DFT results

[DFT (r2SCAN)] CrWP (Pnma, orthorhombic): mean Bader effective charge QB of W = 0.69 e, mean Bader effective charge QB of Cr = 0.67 e, mean Bader effective charge QB of P = -1.36 e
[r2SCAN shifted to the HSE06 gap] Pb2Sb2O7 (Ima2, orthorhombic): n∞ = 2.17, electronic contribution to the dielectric constant = 4.69, index of refraction at 589 nm = 2.24, optical birefringence (λ → ∞) = 0.031, birefringence value (Δn) at λ = 589 nm = 0.036, constringence = 20
[DFT (r2SCAN)] Ir2MnMg (P4/mmm, tetragonal): largest sphere-integrated spin magnetic moment = 3.57 Bohr magnetons
[r2SCAN+rVV10] C12H12Cl6Cu2Zr (P2_1/m, monoclinic): enthalpy of formation = -0.43 eV atom⁻¹
[DFT (r2SCAN)] Zr3Fe8Sn (R3m): shear modulus of elasticity = 79.1 GPa, elastic modulus = 201 GPa, Poisson ratio (ν) = 0.27, mass density = 7.84 g/cm³, bulk modulus −V(∂P/∂V) = 145 GPa, elastic anisotropy (universal index) = 0.17
[r2SCAN+rVV10] MgLaTlTe3 (Cmcm, orthorhombic): EFG tensor eigenvalue Vzz for Tl = -5.58 ×10²¹ V/m², EFG asymmetry (Tl) = 0.15, EFG tensor eigenvalue Vzz for La = 5.26 ×10²¹ V/m², EFG asymmetry (La) = 0.26, size of the La NMR quadrupolar coupling CQ = 26.2 MHz, highest NQR transition frequency for La = 5.58 MHz
[DFT (r2SCAN)] Sr2Ga3Sn (Fmmm): density of states at the Fermi level = 0.23 per eV per atom
[DFT (r2SCAN)] RhTlNa2O4 (P2/m, monoclinic): enthalpy of formation = -1.25 eV atom⁻¹
[DFT (r2SCAN)] Au4SrSi2 (Cmmm, orthorhombic): elastic constant C44 = 37.9 GPa, elastic constant C55 = 16.4 GPa, elastic constant C66 = 44.5 GPa
[DFT (r2SCAN)] AlZnAu4Sc2 (R-3m, rhombohedral): avg. Bader vol. (Sc) = 10.2 Å^3, avg. Bader vol. (Au) = 24.2 Å^3, avg. Bader vol. (Zn) = 13.7 Å^3, avg. Bader vol. (Al) = 9.0 Å^3
[DFT (r2SCAN)] AgMg4Sr5 (P4/mmm, tetragonal): C_abs/V of a small sphere in water (400–700 nm) = 34 μm²/μm³, C_abs/V of a small sphere in water (700–1350 nm) = 11 μm²/μm³
[r2SCAN+rVV10] Np(PO4)F2 (Pmmn): conduction-band mass along the layers = 17 m_e, electron effective mass for density of states calculations = 13 m_e, conduction-band effective DOS at 300 K = 1.2e+21 cm⁻³, energy separation to the next conduction band of the same spin = 0.00 eV, ΔE from CBM to opposite-spin CBM = 0.50 eV, hole effective mass mp* = 4.6 m_e
[DFT (r2SCAN)] ZnCo5Nb2B2 (P4/mbm, tetragonal): largest sphere-integrated spin magnetic moment = 1.01 Bohr magnetons, E(best non-AM order) − E(best AM order) = -15 meV per magnetic atom
[DFT (r2SCAN)] Zr4Hf (Imma, orthorhombic): unscreened Drude ħω_p = 3.67 eV, lowest unscreened intraband plasma energy over electric-field directions = 3.24 eV, first (lowest) plasmon energy = 8.06 eV, LSPR quality factor −ε′/ε″ (λ = 633 nm) = 0.09, αs (opaque sample) = 39 %, T_vis of a 10 nm film = 20 %
[r2SCAN+U] LiFeInF6 (P42nm): mean Bader effective charge QB of Li = 0.93 e, mean Bader effective charge QB of Fe = 1.61 e, mean Bader effective charge QB of In = 2.20 e, mean Bader effective charge QB of F = -0.79 e
[DFT (r2SCAN)] RhSc3O (I4/mcm, tetragonal): mean Bader effective charge QB of Sc = 1.47 e, mean Bader effective charge QB of Rh = -2.87 e, mean Bader effective charge QB of O = -1.54 e
[DFT (r2SCAN)] Bi2NiHf6 (P-62m, hexagonal): Hf 5d projected DOS at the Fermi level (states/eV per Hf atom) = 0.70, Ni 3d projected DOS at the Fermi level (states/eV per Ni atom) = 0.42, Bi 6s projected DOS at the Fermi level (states/eV per Bi atom) = 0.005, Bi 6p projected DOS at the Fermi level (states/eV per Bi atom) = 0.048
[r2SCAN+rVV10] La2Br5 (P21/m): E_hull = 0.0 meV per atom, cohesive energy = 4.48 eV atom⁻¹, mass density = 5.02 g/cm³
[hybrid DFT (HSE06)] IrRhCo2 (I-4m2, tetragonal): theoretical band gap = 0.00 eV
[r2SCAN+U shifted to the HSE06 gap] NbMn2Ba3O9 (C2/m, monoclinic): n∞ = 2.60, electronic contribution to the dielectric constant = 6.78, index of refraction at 589 nm = 2.84, optical birefringence (λ → ∞) = 0.534, birefringence value (Δn) at λ = 589 nm = 1.051, absorption threshold for vertical transitions at α = 1 μm⁻¹ = 1.83 eV
[r2SCAN+rVV10] U2O3Br4 (C2/m, monoclinic): occupation n_6d per U atom = 1.7, occupied U 6d band center relative to the valence band maximum = -3.70 eV, occupation n_5f per U atom = 2.6, occupied U 5f band center relative to the valence band maximum = -1.62 eV, occupation n_2p per O atom = 4.4, occupied O 2p band center relative to the valence band maximum = -3.69 eV
[DFT (r2SCAN)] Pr2Mn2O3Se2 (I4/mmm): enthalpy of formation = -2.44 eV atom⁻¹
[DFT (r2SCAN)] Ca3SbP (Pnma): r2SCAN gap without SOC = 1.51 eV
[r2SCAN+rVV10] CaBaBr4 (P2/c, monoclinic): effective mass of holes at 2° to the c-axis = 1.7 m_e, hole effective mass at 2° from the normal to the bc plane = 5.8 m_e
[r2SCAN + SOC] AgLiKF6 (C2, monoclinic): magnetic anisotropy constant K = 0.22 MJ/m³, anisotropy energy E_ani = 0.19 meV per magnetic atom, magnetic polarization J (spin only) = 0.08 T
[DFT (r2SCAN)] Au3InBi (P21/m) (remark: elastically unstable): mass density = 13.7 g/cm³
[DFT (r2SCAN)] Ga2AgSrSi (Imm2, orthorhombic): plasma frequency = 4.52 eV, √⟨v_F²⟩ = 8.62 ×10⁵ m/s, bulk resistivity × electron mean free path = 21.5 ×10⁻¹⁶ Ω m², min. plasma freq. = 3.48 eV, highest plasma frequency ωp in any direction = 5.24 eV, best-axis ρλ = 16.0 ×10⁻¹⁶ Ω m²
[r2SCAN+rVV10] Sn3BaS4 (Cmcm, orthorhombic): electron effective mass for density of states calculations = 0.35 m_e, conduction-band effective DOS at 300 K = 5.2e+18 cm⁻³, splitting between the lowest and second-lowest conduction bands = 0.20 eV, hole effective mass mp* = 0.23 m_e, hole density-of-states effective mass = 0.26 m_e, effective valence band density of states (300 K) = 3.3e+18 cm⁻³
[DFT (r2SCAN)] EuNaS2 (R-3m, rhombohedral): magnetic polarization J = 0.73 T, degree of spin polarisation at the Fermi energy = 100 %
[DFT (r2SCAN)] RbInSe2O6 (Pnma, orthorhombic): occupation n_4p per Se atom = 2.1, occupied Se 4p band center relative to the valence band maximum = -4.58 eV, occupation n_2p per O atom = 4.9, occupied O 2p band center relative to the valence band maximum = -2.31 eV
[r2SCAN+U] FeBiLaCaO6 (Pc, monoclinic): elastic constant C46 = 6.2 GPa
[DFT (r2SCAN)] Al4CoFeY2 (Amm2, orthorhombic): elastic constant C44 = 41.6 GPa, elastic constant C55 = 50.5 GPa, elastic constant C66 = 91.3 GPa